Within rev-vdW-DF2, substitutional Rh on one Si site 0.4 Å below the Si-terminated ZrSi$_{2}$(021) surface (axes c < a < b, Rh relaxes off the site) is found to have a height of Rh above the clean surface's top atoms of -2.23 Å, a displacement of Rh from the lattice site of 1.82 Å, a distance from Rh to the nearest Si of 2.27 Å, a distance from Rh to the nearest Zr of 2.92 Å, a Bader charge of Rh of -1.78 e and a largest displacement of a host atom of 0.32 Å. Al-terminated Al$_{3}$Ta(110) with one Ta atom 4.0 Å below the surface replaced by Rh was studied in rev-vdW-DF2, where its height of Rh above the clean surface's top atoms equals -4.18 Å, its displacement of Rh from the lattice site equals 0.20 Å, its distance from Rh to the nearest Al equals 2.51 Å, its Bader charge of Rh equals -2.13 e and its largest displacement of a host atom equals 0.09 Å.